Computed values

HSE06 gives interstitial H near the interface of nitrided SiO2 on 4H-SiC(11-20) (5.5 Å into the amorphous SiO2 from interface 1, bonded to 1 O at charge +1, bonded to 1 Si at charge -1) (remark: one site in one model; a metastable level; its depth differs with its charge; this method missed its lab check) an ε(+1/0) − E$_{VBM}$, 4H-SiC of 2.58 eV, a thermodynamic charge-transition level ε(+1/0) below the conduction-band minimum of 4H-SiC of 0.55 eV, an ε(+1/0) − E$_{VBM}$, a-SiO$_2$ of 5.15 eV, a CTL (+1/0) depth below the a-SiO$_2$ CBM of 2.33 eV, an ε(0/-1) − E$_{VBM}$, 4H-SiC of 1.30 eV and a thermodynamic charge-transition level ε(0/-1) below the conduction-band minimum of 4H-SiC of 1.84 eV.